Calculations on [Cd(NH2OH)(H2O)5]²⁺(aq) (octahedral, singlet, ligand bound by 1 amine N, protonated at O on N; ligand, in any protonation state: hydroxylamine) with B3LYP-D4/C-PCM with 12 explicit outer waters yield a mean bond length from Cd to the ligand's amine N of 2.355 Å, a mean bond length from Cd to water of 2.368 Å, a number of hydrogen bonds donated to the outer waters of 11 and a number of hydrogen bonds accepted from the outer waters of 4.
Calculations on [Cd(C2H8N2)(H2O)4]²⁺(aq) (octahedral, singlet, ligand bound by 2 amine N; ligand, in any protonation state: ethylenediamine) with B3LYP-D4/C-PCM with 12 explicit outer waters yield a mean bond length from Cd to the ligand's amine N of 2.342 Å, a mean bond length from Cd to water of 2.389 Å, a number of hydrogen bonds donated to the outer waters of 10 and a number of hydrogen bonds accepted from the outer waters of 4.